Simulation summary

compound  symmetry  case  method  result
ordered Mg₀.₅Zn₀.₅F₂  #65  [010], [001] shear strain component = +4.5%  GW (G0W0 from PBE)  calculated band gap 8.74 eV
epsilon-SnAg₃  -  ε_biax = +2.4% in the (001) plane  GGA-PBEsol  mean in-plane stress, positive in tension 2.638 GPa